## a-SiO2 slab with a surface OH concentration of 4.1 per nm², reaction (O)2BCl* + H2O → (O)2B(OH)* + HCl (co-reactant's ligand exchange; following O-H* + BCl3 → O-BCl2* + HCl and then O-H* + O-BCl2* → (O)2BCl* + HCl; the grafted B is bonded to two O of the surface), computational cell spanning 1.45 nm^2
r2SCAN+rVV10 results
remark: one patch of a glass that a learned potential made
vacuum-aligned highest occupied eigenvalue of the slab in the final state without any gas-phase product: -8.00 eV
vacuum-aligned lowest empty level of the slab after reaction and purge of any gaseous product: -1.61 eV
outward dipole moment change Δμ per cell after the reaction step, relative to the surface before it, excluding any gas-phase product: 0.43 e Å